Computed values

formula  system  functional  remark  nuclear quadrupole coupling constant C_Q of ⁷¹Ga [MHz]
low-density a-InGaZnO4 (ρ = 5.24 g/cm³)  Ga atom (bonded to 4 O; 3.59 Å from the defect) at an O vacancy (charge 0; the missing O was bonded to 1 In, 1 Ga and 1 Zn; nearest metals Ga at 1.5 Å, Zn at 1.7 Å, In at 2.3 Å, Zn at 3.0 Å and Zn at 3.2 Å)  LAK on r²SCAN geometries  such values missed their lab check; a learned potential made the glass; the structure isn't a minimum in HSE06  -14.3